Relaxed structures from a DFT study of Mg on Si's site at the C core of the Lomer edge dislocation in SiC (F-43m)

They can include metastable forms and reference structures, such as a clean host or a free molecule. Learned potentials proposed many of the starting structures, and made any amorphous part.

The defect in the dipole's cell (C280MgSi279, net moment 2 μB), relaxed in r2SCAN:
560
Lattice="15.3561 -15.482 -1.5404 15.3562 15.482 1.5401 0 0 12.3218" pbc="T T T"
Si 15.317 -13.823 0.001
C 13.921 -12.654 0.001
C 16.972 -12.726 0
Si 15.754 -9.398 0.001
Si 18.831 -9.443 0
Si 12.748 -9.321 0.004
Si 9.736 -9.202 0.036
C 20.434 -8.354 0
C 14.283 -8.263 0.001
C 17.317 -8.304 0
C 8.187 -8.206 0.002
C 11.286 -8.197 0.009
Si 6.648 -5.165 -0.001
Si 9.726 -5.165 -0.001
Si 12.737 -5.071 0
Si 15.734 -4.988 0
Si 18.823 -4.948 0
Si 21.967 -4.879 0
Si 25.12 -4.879 0
C 8.187 -4.18 -0.001
C 5.178 -4.062 0
C 11.196 -4.061 -0.001
C 14.165 -3.906 0
C 17.216 -3.86 0
C 20.34 -3.791 0
C 26.747 -3.791 0
C 23.544 -3.692 0
Si 7.037 -1.041 0
Si 9.337 -1.04 0
Si 4.177 -0.678 0
Si 12.197 -0.678 0
Si 1.125 -0.583 0
Si 15.25 -0.584 0
Si 18.356 -0.516 0
Si 28.732 -0.515 0
Si 21.557 -0.349 0
Si 25.531 -0.348 0
C 15.069 -14.907 1.541
Si 14.076 -11.566 1.541
Si 17.126 -11.633 1.541
C 18.762 -10.562 1.54
C 15.667 -10.49 1.541
C 12.681 -10.374 1.543
Si 8.187 -7.184 1.545
Si 14.292 -7.195 1.542
Si 17.328 -7.192 1.541
Si 20.437 -7.204 1.54
Si 23.544 -7.208 1.54
C 6.64 -6.178 1.54
C 9.734 -6.178 1.54
C 12.783 -6.114 1.542
C 15.791 -6.081 1.541
C 18.869 -6.075 1.54
C 21.989 -6.036 1.54
Si 8.187 -3.176 1.539
Si 5.25 -3.018 1.54
Si 11.124 -3.017 1.54
Si 14.042 -2.821 1.54
Si 17.097 -2.758 1.54
Si 20.259 -2.664 1.539
Si 26.829 -2.664 1.538
Si 23.544 -2.534 1.539
C 6.771 -2.051 1.54
C 9.603 -2.05 1.54
C 3.929 -1.76 1.54
C 12.445 -1.76 1.54
C 15.465 -1.67 1.54
C 18.559 -1.612 1.54
C 28.528 -1.611 1.54
C 21.773 -1.477 1.538
C 25.315 -1.477 1.538
Si 6.236 1.434 1.54
Si 10.139 1.434 1.54
Si 3.05 1.596 1.541
Si 13.325 1.596 1.541
Si 16.414 1.659 1.541
Si 19.437 1.752 1.544
Si 27.65 1.753 1.544
C 8.187 2.407 1.54
C 4.782 2.654 1.54
C 11.593 2.654 1.54
C 14.759 2.756 1.541
C 17.81 2.827 1.542
C 20.693 3.047 1.546
C 26.395 3.048 1.546
Si 6.623 5.944 1.541
Si 9.752 5.944 1.541
Si 12.9 6.038 1.541
Si 15.977 6.084 1.541
Si 18.983 6.16 1.544
C 8.188 7.11 1.54
C 11.297 7.128 1.54
C 14.414 7.177 1.541
C 17.448 7.218 1.542
C 20.444 7.284 1.549
Si 18.994 10.411 1.54
Si 12.909 10.534 1.54
Si 15.997 10.493 1.541
C 14.515 11.622 1.54
C 17.565 11.576 1.54
Si 11.278 -7.179 1.551
Si 22.264 2.102 1.556
Si 24.824 2.102 1.556
Si 21.995 6.28 1.577
C 23.544 3.301 1.681
Si 15.314 -13.821 3.081
C 13.917 -12.653 3.081
C 16.97 -12.726 3.081
Si 15.75 -9.397 3.081
Si 18.829 -9.443 3.081
Si 12.74 -9.319 3.082
Si 9.734 -9.199 3.091
C 20.433 -8.354 3.08
C 14.279 -8.264 3.081
C 17.315 -8.305 3.08
C 8.187 -8.191 3.085
C 11.276 -8.201 3.085
Si 6.648 -5.16 3.081
Si 9.726 -5.16 3.081
Si 12.738 -5.068 3.082
Si 15.734 -4.988 3.081
Si 18.823 -4.948 3.08
Si 21.967 -4.879 3.08
Si 25.121 -4.879 3.08
C 8.187 -4.177 3.08
C 5.177 -4.059 3.08
C 11.197 -4.059 3.08
C 14.167 -3.904 3.081
C 17.216 -3.86 3.08
C 20.34 -3.791 3.079
C 26.747 -3.791 3.079
C 23.544 -3.693 3.079
Si 7.037 -1.041 3.08
Si 9.337 -1.041 3.08
Si 4.178 -0.678 3.081
Si 12.197 -0.678 3.081
Si 1.125 -0.584 3.081
Si 15.249 -0.584 3.081
Si 18.354 -0.518 3.082
Si 28.733 -0.517 3.082
Si 21.552 -0.371 3.084
Si 25.536 -0.371 3.084
C 5.898 0.375 3.081
C 10.477 0.375 3.08
C 2.8 0.514 3.081
C 13.575 0.513 3.081
C 16.662 0.575 3.081
C 19.759 0.669 3.083
C 27.329 0.67 3.083
C 22.724 1.049 3.092
C 24.364 1.049 3.093
Si 8.188 3.576 3.081
Si 4.909 3.76 3.081
Si 11.466 3.76 3.081
Si 14.605 3.849 3.081
Si 17.655 3.916 3.082
Si 20.607 4.1 3.085
Si 26.48 4.1 3.085
Si 23.544 4.291 3.124
C 6.597 4.782 3.081
C 9.778 4.782 3.081
C 12.969 4.92 3.081
C 16.064 4.991 3.081
C 19.05 5.107 3.083
C 22.006 5.276 3.102
C 25.081 5.276 3.102
Si 11.295 8.278 3.081
Si 14.403 8.289 3.081
Si 17.439 8.287 3.082
Si 20.452 8.303 3.091
C 9.742 9.446 3.08
C 12.862 9.407 3.08
C 15.94 9.4 3.081
C 18.947 9.368 3.082
Si 14.634 12.724 3.08
Si 17.689 12.661 3.08
C 16.266 13.812 3.08
C 15.068 -14.907 4.621
Si 14.074 -11.565 4.621
Si 17.124 -11.633 4.621
C 18.761 -10.562 4.621
C 15.666 -10.49 4.621
C 12.678 -10.375 4.621
Si 8.187 -7.177 4.621
Si 11.278 -7.179 4.621
Si 14.29 -7.195 4.621
Si 17.327 -7.193 4.62
Si 20.436 -7.204 4.62
Si 23.544 -7.208 4.62
C 6.638 -6.173 4.621
C 9.736 -6.173 4.621
C 12.782 -6.113 4.621
C 15.79 -6.082 4.621
C 18.868 -6.076 4.62
C 21.989 -6.037 4.62
Si 8.187 -3.175 4.621
Si 5.25 -3.017 4.621
Si 11.124 -3.017 4.621
Si 14.042 -2.82 4.621
Si 17.097 -2.759 4.621
Si 20.256 -2.67 4.622
Si 26.831 -2.67 4.622
Si 23.544 -2.541 4.621
C 6.771 -2.05 4.621
C 9.603 -2.05 4.621
C 3.929 -1.759 4.621
C 12.445 -1.759 4.621
C 15.465 -1.67 4.621
C 18.559 -1.614 4.621
C 28.529 -1.614 4.621
C 21.769 -1.489 4.623
C 25.319 -1.49 4.623
Si 6.235 1.434 4.621
Si 10.14 1.434 4.621
Si 3.048 1.597 4.621
Si 13.327 1.596 4.621
Si 16.417 1.661 4.621
Si 19.44 1.755 4.621
Si 27.648 1.756 4.621
Si 22.259 2.081 4.623
Si 24.829 2.081 4.624
C 8.187 2.407 4.621
C 4.781 2.654 4.621
C 11.594 2.654 4.621
C 14.761 2.756 4.621
C 17.814 2.828 4.621
C 20.702 3.045 4.621
C 26.386 3.046 4.621
C 23.544 3.321 4.65
Si 6.623 5.944 4.621
Si 9.752 5.944 4.621
Si 12.901 6.038 4.621
Si 15.981 6.084 4.621
Si 18.99 6.163 4.622
Si 21.997 6.283 4.631
C 8.188 7.11 4.621
C 11.298 7.128 4.621
C 14.415 7.176 4.621
C 17.452 7.218 4.622
C 20.454 7.281 4.625
Si 18.992 10.414 4.622
Si 12.909 10.534 4.62
Si 15.997 10.494 4.621
C 14.515 11.622 4.621
C 17.564 11.577 4.621
Si 15.314 -13.821 6.161
C 13.917 -12.653 6.161
C 16.97 -12.726 6.161
Si 15.75 -9.397 6.161
Si 18.829 -9.443 6.161
Si 12.74 -9.319 6.159
Si 9.734 -9.199 6.151
C 20.433 -8.354 6.161
C 14.279 -8.264 6.16
C 17.316 -8.305 6.161
C 8.187 -8.191 6.157
C 11.276 -8.201 6.157
Si 6.648 -5.16 6.161
Si 9.726 -5.16 6.161
Si 12.738 -5.068 6.16
Si 15.734 -4.988 6.161
Si 18.821 -4.95 6.161
Si 21.966 -4.881 6.161
Si 25.121 -4.882 6.161
C 8.187 -4.177 6.162
C 5.177 -4.059 6.162
C 11.197 -4.059 6.162
C 14.166 -3.904 6.161
C 17.216 -3.861 6.161
C 20.338 -3.795 6.161
C 26.75 -3.796 6.161
C 23.544 -3.697 6.161
Si 7.037 -1.041 6.162
Si 9.337 -1.041 6.162
Si 4.177 -0.678 6.162
Si 12.197 -0.678 6.162
Si 1.125 -0.583 6.161
Si 15.25 -0.583 6.161
Si 18.355 -0.517 6.161
Si 28.732 -0.517 6.161
Si 21.551 -0.371 6.161
Si 25.537 -0.371 6.161
C 5.898 0.375 6.161
C 10.477 0.375 6.161
C 2.799 0.514 6.161
C 13.575 0.514 6.161
C 16.664 0.575 6.161
C 19.76 0.67 6.161
C 27.328 0.671 6.161
C 22.724 1.059 6.161
C 24.363 1.06 6.161
Si 8.187 3.576 6.161
Si 4.908 3.76 6.161
Si 11.467 3.76 6.161
Si 14.607 3.849 6.161
Si 17.657 3.916 6.161
Si 20.611 4.098 6.161
Si 26.477 4.098 6.161
Si 23.544 4.291 6.161
C 6.597 4.782 6.161
C 9.778 4.782 6.161
C 12.97 4.92 6.161
C 16.066 4.992 6.161
C 19.053 5.107 6.161
C 22.011 5.274 6.161
C 25.076 5.274 6.161
Si 11.295 8.277 6.161
Si 14.404 8.288 6.161
Si 17.44 8.287 6.161
Si 20.453 8.302 6.161
C 9.742 9.445 6.16
C 12.863 9.406 6.16
C 15.941 9.4 6.161
C 18.948 9.368 6.161
Si 14.634 12.723 6.161
Si 17.689 12.662 6.161
C 16.266 13.812 6.161
C 15.069 -14.907 7.701
Si 14.076 -11.565 7.7
Si 17.126 -11.633 7.701
C 18.762 -10.561 7.701
C 15.667 -10.49 7.701
C 12.681 -10.374 7.699
Si 8.187 -7.184 7.696
Si 11.278 -7.179 7.691
Si 14.291 -7.195 7.7
Si 17.328 -7.193 7.701
Si 20.436 -7.204 7.701
Si 23.544 -7.208 7.701
C 6.64 -6.178 7.702
C 9.734 -6.178 7.702
C 12.783 -6.114 7.7
C 15.79 -6.082 7.701
C 18.868 -6.076 7.702
C 21.989 -6.037 7.702
Si 8.187 -3.176 7.703
Si 5.25 -3.018 7.702
Si 11.124 -3.017 7.702
Si 14.041 -2.821 7.702
Si 17.097 -2.759 7.701
Si 20.256 -2.67 7.7
Si 26.832 -2.671 7.7
Si 23.544 -2.541 7.7
C 6.771 -2.051 7.702
C 9.603 -2.05 7.702
C 3.93 -1.76 7.702
C 12.445 -1.76 7.702
C 15.464 -1.671 7.701
C 18.558 -1.614 7.701
C 28.529 -1.614 7.701
C 21.769 -1.49 7.699
C 25.319 -1.49 7.699
Si 6.235 1.434 7.702
Si 10.14 1.434 7.701
Si 3.048 1.597 7.701
Si 13.327 1.596 7.701
Si 16.417 1.661 7.701
Si 19.44 1.755 7.701
Si 27.648 1.756 7.701
Si 22.259 2.081 7.698
Si 24.829 2.081 7.698
C 8.187 2.407 7.701
C 4.781 2.654 7.701
C 11.594 2.654 7.701
C 14.761 2.756 7.701
C 17.814 2.829 7.701
C 20.702 3.045 7.701
C 26.385 3.045 7.7
C 23.544 3.321 7.672
Si 6.623 5.945 7.701
Si 9.752 5.945 7.701
Si 12.901 6.038 7.701
Si 15.981 6.084 7.701
Si 18.99 6.163 7.7
Si 21.997 6.283 7.691
C 8.188 7.11 7.701
C 11.298 7.128 7.701
C 14.415 7.177 7.701
C 17.452 7.218 7.701
C 20.454 7.281 7.697
Si 18.992 10.414 7.7
Si 12.91 10.531 7.701
Si 15.997 10.493 7.701
C 14.515 11.621 7.701
C 17.564 11.577 7.701
Si 15.317 -13.823 9.24
C 13.921 -12.654 9.24
C 16.972 -12.726 9.241
Si 15.753 -9.398 9.241
Si 18.831 -9.443 9.241
Si 12.748 -9.321 9.238
Si 9.736 -9.202 9.205
C 20.434 -8.354 9.242
C 14.283 -8.263 9.24
C 17.317 -8.304 9.241
C 8.187 -8.206 9.24
C 11.286 -8.197 9.233
Si 6.648 -5.165 9.243
Si 9.726 -5.165 9.243
Si 12.737 -5.071 9.242
Si 15.733 -4.989 9.242
Si 18.822 -4.948 9.242
Si 21.967 -4.879 9.242
Si 25.121 -4.879 9.242
C 8.187 -4.18 9.243
C 5.178 -4.062 9.243
C 11.196 -4.061 9.242
C 14.165 -3.906 9.242
C 17.216 -3.86 9.242
C 20.34 -3.791 9.243
C 26.748 -3.791 9.243
C 23.544 -3.693 9.242
Si 7.037 -1.041 9.242
Si 9.337 -1.04 9.242
Si 4.177 -0.678 9.242
Si 12.197 -0.678 9.242
Si 1.126 -0.584 9.241
Si 15.249 -0.584 9.241
Si 18.354 -0.518 9.24
Si 28.733 -0.517 9.24
Si 21.552 -0.371 9.238
Si 25.536 -0.371 9.238
C 5.898 0.375 9.242
C 10.477 0.375 9.242
C 2.8 0.514 9.242
C 13.575 0.514 9.242
C 16.662 0.575 9.241
C 19.759 0.669 9.239
C 27.329 0.67 9.239
C 22.724 1.049 9.229
C 24.364 1.049 9.229
Si 8.187 3.576 9.242
Si 4.909 3.76 9.242
Si 11.466 3.76 9.242
Si 14.605 3.849 9.241
Si 17.655 3.916 9.241
Si 20.607 4.1 9.237
Si 26.48 4.1 9.237
Si 23.544 4.291 9.198
C 6.597 4.782 9.242
C 9.778 4.782 9.242
C 12.969 4.92 9.241
C 16.064 4.992 9.241
C 19.05 5.108 9.239
C 22.006 5.276 9.22
C 25.081 5.277 9.22
Si 11.295 8.278 9.242
Si 14.403 8.289 9.242
Si 17.439 8.286 9.24
Si 20.452 8.303 9.232
C 9.742 9.445 9.242
C 12.863 9.406 9.242
C 15.94 9.4 9.241
C 18.947 9.368 9.24
Si 14.634 12.722 9.241
Si 17.689 12.661 9.242
C 16.267 13.811 9.242
C 23.544 3.301 10.64
Si 21.995 6.28 10.745
C 15.068 -14.906 10.782
Si 14.094 -11.572 10.782
Si 17.131 -11.634 10.782
C 18.765 -10.561 10.782
C 15.676 -10.489 10.782
C 12.71 -10.373 10.782
Si 8.187 -7.193 10.782
Si 11.276 -7.188 10.782
Si 14.291 -7.196 10.782
Si 17.328 -7.193 10.782
Si 20.437 -7.204 10.782
Si 23.544 -7.208 10.782
C 6.641 -6.185 10.782
C 9.733 -6.185 10.782
C 12.78 -6.118 10.782
C 15.79 -6.082 10.782
C 18.869 -6.075 10.782
C 21.989 -6.036 10.782
Si 8.187 -3.176 10.782
Si 5.25 -3.018 10.782
Si 11.124 -3.018 10.782
Si 14.041 -2.821 10.782
Si 17.097 -2.758 10.782
Si 20.259 -2.664 10.783
Si 26.829 -2.664 10.783
Si 23.544 -2.534 10.782
C 6.771 -2.051 10.782
C 9.603 -2.051 10.782
C 3.93 -1.76 10.782
C 12.445 -1.76 10.782
C 15.464 -1.671 10.782
C 18.559 -1.612 10.782
C 28.528 -1.612 10.782
C 21.773 -1.477 10.784
C 25.315 -1.477 10.784
Si 6.236 1.434 10.782
Si 10.139 1.434 10.782
Si 3.05 1.596 10.782
Si 13.325 1.596 10.782
Si 16.414 1.659 10.781
Si 19.437 1.752 10.778
Si 27.65 1.753 10.778
Si 22.264 2.102 10.765
Si 24.824 2.102 10.766
C 8.187 2.407 10.782
C 4.782 2.654 10.782
C 11.593 2.654 10.782
C 14.759 2.756 10.782
C 17.81 2.827 10.781
C 20.693 3.047 10.776
C 26.395 3.048 10.776
Si 6.623 5.944 10.782
Si 9.752 5.944 10.782
Si 12.9 6.038 10.782
Si 15.977 6.084 10.781
Si 18.983 6.16 10.778
C 8.188 7.11 10.782
C 11.297 7.128 10.782
C 14.414 7.177 10.782
C 17.448 7.218 10.781
C 20.444 7.284 10.773
Si 18.994 10.411 10.782
Si 12.909 10.533 10.782
Si 15.997 10.493 10.782
C 14.515 11.621 10.782
C 17.565 11.576 10.782
C 5.898 0.375 12.322
C 10.477 0.375 12.322
C 2.8 0.514 12.322
C 13.575 0.514 12.322
C 16.663 0.575 12.322
C 19.76 0.674 12.322
C 27.328 0.675 12.322
C 22.727 1.095 12.322
C 24.361 1.096 12.322
Si 8.188 3.576 12.322
Si 4.91 3.76 12.322
Si 11.464 3.76 12.322
Si 14.6 3.848 12.322
Si 17.637 3.909 12.322
Si 20.566 4.07 12.322
Si 26.522 4.07 12.322
Mg 23.544 4.33 12.322
C 6.598 4.782 12.322
C 9.777 4.782 12.322
C 12.966 4.92 12.322
C 16.055 4.992 12.322
C 19.021 5.109 12.322
C 21.802 5.386 12.322
C 25.285 5.387 12.322
Si 11.294 8.278 12.322
Si 14.403 8.289 12.322
Si 17.44 8.285 12.322
Si 20.455 8.294 12.322
C 9.742 9.446 12.322
C 12.863 9.406 12.322
C 15.941 9.399 12.322
C 18.95 9.363 12.322
Si 14.634 12.724 12.322
Si 17.689 12.66 12.322
C 16.267 13.811 12.322
